First-principles data

rhombohedral VZn3Ga3 [R-3m, rhombohedral], neutral Zn-on-vanadium antisite, calculated in a cell of 28 atoms / DFT (PBEsol) / density of states within about 0.4 eV of the Fermi level: 0.319 states/eV per atom